Compound & Functional & Most stable charge with Fermi level in mid gap [e] & Highest stable charge [e] & Lowest stable charge [e] \\
\hline
Hf on Te's site in free-standing monolayer 2H-MoTe2 & HSE & 0.00 & 1 & -1 \\
Zr_Mo-V_Se defect pair in a free-standing 2H-MoSe$_2$ monolayer & dielectric-dependent range-separated hybrid r2SCAN & -1 & 1 & -2 \\
Ru_W-V_S defect pair in a free-standing 2H-WS$_2$ monolayer & HSE & 0.00 & 1 & -1 \\
N_S defect in a free-standing 1T-PtS$_2$ monolayer & dielectric-dependent range-separated hybrid r2SCAN & 0.00 & 1 & -1 \\